Simulation summary

We ran r2SCAN+rVV10+SOC on Pd₅CdP in P4/mmm (in the unit cell of Pd₅GaP) and found that its calculated band gap is 0.00 eV.
We ran DFT-HSE06 on Cs₂Zn₂SnTe₄ in C2/m and found that its transverse speed of sound in a polycrystal is 1.564 km/s and its elastic Debye temperature is 155.6 K.